At the r2SCAN+rVV10 level, IrOF₂ (space group Pca2₁, No. 29) shows an Ir spin moment magnitude (with SOC) of 0.26 μ_B, an O spin moment magnitude (with SOC) of 0.15 μ_B and a net spin moment μ_S from a spin-orbit calculation of 0.63 μB per formula unit.

At the r2SCAN level, the Sr-Ag-Sn compound SrAgSn₄ (space group P2₁/m, No. 11) shows a closest Ag–Sn contact distance of 2.86 Å, a shortest Sn–Sn distance of 3.00 Å and a closest Sr–Sn contact distance of 3.43 Å.

At the r2SCAN level, the lanthanum tantalum vanadium nitride La₂TaVN₅ (space group P2₁, No. 4) shows a number of 5d electrons per lanthanum atom in filled states of 1.4, a DOS-weighted average of E − E_F over occupied La 5d states of -4.16 eV, a number of 4f electrons per lanthanum atom in filled states of 0.2, a DOS-weighted average of E − E_F over occupied La 4f states of -3.28 eV, a number of 5d electrons per tantalum atom in filled states of 2.7 and a DOS-weighted average of E − E_F over occupied Ta 5d states of -4.71 eV.

According to r2SCAN, the titanium tin antimonide TiSnSb (space group Fddd, No. 70) has a shortest Ti–Ti distance of 2.81 Å, a closest Ti–Sn contact distance of 2.89 Å and a closest Ti–Sb contact distance of 2.90 Å.